Simulation summary

formula & symmetry & system & measured & method & remark & result \\
\hline
TaPt2 intermetallic & Cmcm & - & - & r²SCAN & - & formation energy from the elements -0.82 eV per atom \\
BaCr2VO6 & Cmcm & temperature: 300 & - & Boltzmann equation in PET-OMat, on a structure that the potential relaxed and DFT didn't & without scattering by spins & bb component of the lattice thermal conductivity tensor at 300 K (BTE with MLIP force constants) 8.82 W m-1 K-1; κ_ph ∥ c (300 K, BTE, ML potential) 3.96 W m-1 K-1 \\
β-sodium trioxovanadate(V) & - & (011)-oriented surface & - & r2SCAN+rVV10 & - & surface energy γ 0.60 J m⁻² \\
AgAlGeTe4 & I-4 & - & - & HSE06+D3 & - & formation energy from the elements -0.20 eV per atom \\
SiO(SeO3) & Pnma & gap: G0W0 & - & derived from HSE06, and from the Bethe-Salpeter equation (on r2SCAN's bands, from G0W0's gap), with any spin-orbit correction & - & spin-orbit-corrected transition energy of the lowest dipole-allowed exciton 5.25 eV \\
gallium aluminum telluride (GaAl3Te6) & P1 & - & - & r2SCAN+rVV10 & - & ρ 4.79 g/cm^3; decomposition energy ΔE_d (compound minus competing phases) 10 meV atom⁻¹; atomisation energy per atom 3.41 eV per atom \\
indium selenide (In4Se5) & C2 & temperature: 600, bands: hse06, carriers: electrons, doping: 19 & - & strained cells' levels (r2SCAN, without spin-orbit coupling) & - & electron DP constant 2.4 eV \\
bismuth(III) telluride & C2/m & - & Bi2Te3 (tellurobismuthite, Bi2Te2S type, R-3m): density 7.862 g/cm³ (298 K, X-ray diffraction) & optB86b-vdW & - & ρ 7.85 g/cm^3; decomposition energy ΔE_d (compound minus competing phases) 61 meV atom⁻¹; DOS at the Fermi level 0.02 per eV per atom \\
Sn5Bi6 intermetallic & R-3m & start: r²SCAN & - & G0W0 from r2SCAN & - & G0W0 electron lifetime at 2 eV 8.6 fs; electron IMFP at 2 eV (G0W0) 12.0 nm; hot-hole lifetime at 2 eV (G0W0) 6.8 fs; hot-hole inelastic mean free path λ_h at 2 eV from one-shot GW 6.6 nm; electron IMFP at 5 eV (G0W0) 2.9 nm \\
Li5SbO5 & C2/m & - & - & DD-r2SCANH with spin-orbit coupling & - & computed VBM–CBM gap 6.77 eV \\
Cs4Sn2Br3Cl9 & Cm & - & - & G0W0 from r2SCAN (with r2SCAN's spin-orbit coupling added) & - & minimum vertical band gap from one-shot GW with spin-orbit coupling 4.78 eV; computed direct QP gap minus fundamental QP gap (G_0W_0, SOC included) 0.00 eV \\
(NH4)4NbW4O15 & P-4 & (120)-oriented surface & - & r²SCAN & - & surface energy γ 0.80 J m⁻² \\
InSb2S4Cl & C2/m & - & - & r2SCAN+rVV10 & - & computed VBM–CBM gap 1.55 eV \\
Sb2O2(SO4) & C2/c & gap: G0W0 & - & the Bethe-Salpeter equation (on r2SCAN's bands) & - & E_b^BSE (lowest singlet exciton) 0.932 eV; splitting between the lowest singlet and the lowest bright exciton 234 meV; splitting between the lowest singlet and the first non-dark singlet 234 meV; total oscillator strength f_tot of the first bright exciton 0.36 per nm³; oscillator strength of the first bright exciton along its strongest polarization direction 1.1 per nm³; energy of the lowest singlet exciton relative to the lowest triplet 529.0 meV \\
manganese aluminum germanide (Mn3Al4Ge2) & Fdd2 & - & - & r²SCAN & - & B_0 84 GPa \\
CaYB3O7 & Cmm2 & - & - & r²SCAN & - & cell volume per atom 9.3 Å³ per atom \\
Ag4MgCdGe2Te8 & P-4 & temperature: 900, bands: hse06, carriers: holes, doping: 19 & - & strained cells' levels (r2SCAN, without spin-orbit coupling) & - & valence-band deformation potential 2.3 eV \\
SnICl & Pmn21 & carriers: electrons & - & HSE06 with spin-orbit coupling where it matters, at 300 K & - & density of states effective mass for electrons m_de with the HSE06 hybrid functional 1.23 m_e \\
K5CuO2(O2) & Cc & - & - & r2SCAN+U & - & ρ 2.77 g/cm^3; decomposition energy ΔE_d (compound minus competing phases) 67 meV atom⁻¹ \\
Ca3LaIr intermetallic & P4/mmm & wavelength: 633, thickness: 10 & - & GGA-PBEsol & - & mean absorption cross section per unit volume of a small sphere in water at wavelengths from 400 to 700 nm 31.3 μm² per μm³; mean absorption cross section per unit volume of a small sphere in water at wavelengths from 700 to 1350 nm 7.5 μm² per μm³; avg. imaginary dielectric constant from band-to-band transitions (800–2500 nm) 31.7 \\
rubidium thorium selenide (Rb12Th6Se19) & P1 & - & - & r2SCAN+rVV10 & - & rigidity modulus 14 GPa; elastic modulus 36 GPa \\
strontium cadmium bismuth telluride (Sr9Cd4Bi8Te) & Pbam & - & - & HSE & - & computed VBM–CBM gap 0.20 eV \\
ZrTe2S & P21/m & (10-2) surface & - & r2SCAN+D4 & - & surface energy γ 0.16 J m⁻² \\
beryllium gallium carbide (Be2GaC) & P-3m1 & - & - & r²SCAN & - & formation energy from the elements -0.15 eV per atom \\